Computed values

Compound  Space group  Case  Functional  Remark  Result
Nb2CuC MAX phase  -  Mo on the Nb site (Mo_Nb), substituted fraction x = 1/16  SOGGA  -  DOS near EF (about ±0.4 eV) 0.657 states/eV per atom
PtCu2Al  C2/m  neutral Cu on the Pt site (Cu_Pt), 36-atom supercell  HSE03  -  DOS near EF (about ±0.4 eV) 0.252 states/eV per atom
Y2PTe  R-3m  neutral P vacancy (V_P), 28-atom supercell  hybrid DFT (HSE06)  -  DOS near EF (about ±0.4 eV) 0.327 states/eV per atom
copper chromite  I4_1/amd  Ag on the Cu site (Ag_Cu), substituted fraction x = 1/4  r2SCAN+rVV10  -  DOS near EF (about ±0.4 eV) 0.439 states/eV per atom; spin polarisation of the electronic states near the Fermi level 99.68 %; total spin magnetic moment of the cell 20 μ_B; maximum atom-resolved spin moment 2.441 μ_B
Ir4Pt4Cu3Ni3  P1  -  hybrid DFT (HSE06)  -  DOS near EF (about ±0.4 eV) 0.728 states/eV per atom
Ba4Sr5Ir  I4/mmm  neutral Ba vacancy, 30-atom cell  HISS  -  DOS near EF (about ±0.4 eV) 0.924 states/eV per atom
MgCuSb  Cmc2_1  -  DFT-PBEsol  -  DOS near EF (about ±0.4 eV) 0.166 states/eV per atom
Pt5Zn6  Immm  neutral Zn vacancy (V_Zn) (13-fold site), 33-atom supercell  optB88-vdW  -  DOS near EF (about ±0.4 eV) 0.251 states/eV per atom
BaNi3Ge2  P6_3/mmc  neutral Ge on the Ni site (Ge_Ni) (12-fold site), 36-atom supercell  vdW-DF  -  DOS near EF (about ±0.4 eV) 0.617 states/eV per atom
RuCo3  P-6m2  -  r2SCAN+rVV10  -  DOS near EF (about ±0.4 eV) 0.984 states/eV per atom; spin polarisation of the electronic states near the Fermi level -31.15 %; maximum atom-resolved spin moment 1.923 μ_B
SrCa3Cu4  P3m1  Sc on the Ca site (Sc_Ca) (site 3 of 3), substituted fraction x = 1/12  DFT (r2SCAN)  -  DOS near EF (about ±0.4 eV) 0.611 states/eV per atom
MgScNi4  F-43m  neutral Sc vacancy (V_Sc), 24-atom supercell  DFT-PBEsol  -  DOS near EF (about ±0.4 eV) 0.931 states/eV per atom
ZrTi2Re8Al  P3m1  -  hybrid DFT (HSE06)  -  DOS near EF (about ±0.4 eV) 0.561 states/eV per atom
WTi2O6  C222  -  hybrid DFT (HSE06)  -  DOS near EF (about ±0.4 eV) 0.141 states/eV per atom; spin polarisation of the electronic states near the Fermi level 80.55 %; maximum atom-resolved spin moment 0.635 μ_B
Ta2CrS6  P-31m  -  vdW-DF-cx  -  DOS near EF (about ±0.4 eV) 0.365 states/eV per atom; spin polarisation of the electronic states near the Fermi level -34.54 %; maximum atom-resolved spin moment 2.434 μ_B
PdNi4AlP  P4/mmm  -  DFT (LDA)  -  DOS near EF (about ±0.4 eV) 0.300 states/eV per atom
Sr2ScIr4Ge3  P-4m2  In substituting for Ge (4-fold site), 1 in 12  r2SCAN+D3(BJ)-ATM  -  DOS near EF (about ±0.4 eV) 0.356 states/eV per atom
Ca2Mg3Zn  R-3m  neutral O interstitial (O_i), 24-atom supercell  r2SCAN+D3(BJ)  -  DOS near EF (about ±0.4 eV) 0.533 states/eV per atom
PuIr2  Fd-3m  Ta substituting for Pu, 1 in 8  DFT-PBEsol  doubtful  DOS near EF (about ±0.4 eV) 2.024 states/eV per atom; spin polarisation of the electronic states near the Fermi level 63.94 %; total spin magnetic moment of the cell 33.45 μ_B
B2 ruthenium monosilicide  -  Pt on the Ru site (Pt_Ru), substituted fraction x = 1/16  DFT (LDA)  doubtful  DOS near EF (about ±0.4 eV) 0.331 states/eV per atom
HfTa2Cr8Al  P3m1  -  DFT-PBEsol  -  DOS near EF (about ±0.4 eV) 0.789 states/eV per atom
ScW2Al4  I4/mmm  -  rSCAN  -  DOS near EF (about ±0.4 eV) 0.433 states/eV per atom
Pt2AgS4  I41/amd  Br substituting for S, 1 in 16  v2-sregTM  -  DOS near EF (about ±0.4 eV) 0.412 states/eV per atom
Pt3Cu7  P-1  -  hybrid DFT (HSE06)  -  DOS near EF (about ±0.4 eV) 0.260 states/eV per atom
LaPd8In2  P-1  -  AM05  -  DOS near EF (about ±0.4 eV) 0.430 states/eV per atom
ScFe4Si2  P42/mnm  neutral Si vacancy, 28-atom cell  DFT (r2SCAN)  -  DOS near EF (about ±0.4 eV) 0.751 states/eV per atom; spin polarisation of the electronic states near the Fermi level -20.86 %; total spin magnetic moment of the cell 29.29 μ_B; maximum atom-resolved spin moment 2.382 μ_B
Zr4TiNbN6  P3m1  C on the N site (C_N) (site 2 of 6), substituted fraction x = 1/24  optPBE-vdW  doubtful: the cells may differ in a second way, such as a distortion that only some of them made, so their differences needn't come from the stated change  DOS near EF (about ±0.4 eV) 0.371 states/eV per atom
Ni9Si2Sb  P4/mmm  neutral Sb on the Ni site (Sb_Ni) (site 4 of 4), 48-atom supercell  HISS  -  DOS near EF (about ±0.4 eV) 0.366 states/eV per atom
CsCl-type RhIn  Pm-3m  Si on the Rh site (Si_Rh), substituted fraction x = 1/16  SG4  -  DOS near EF (about ±0.4 eV) 0.480 states/eV per atom
TiNiSi4  C2/m  neutral Ni vacancy (V_Ni), 36-atom supercell  rev-vdW-DF2  -  DOS near EF (about ±0.4 eV) 0.387 states/eV per atom
Fe3Mo3Co  I4mm  -  DFT (r2SCAN)  -  DOS near EF (about ±0.4 eV) 0.789 states/eV per atom; spin polarisation of the electronic states near the Fermi level 10.07 %; maximum atom-resolved spin moment 2.558 μ_B; enthalpy of mixing ΔH_mix from the I4/mmm end members Fe6Co and Mo6Co 177.2 meV atom⁻¹
SrRh6SiAs3  P-6m2  -  AM05  -  DOS near EF (about ±0.4 eV) 0.453 states/eV per atom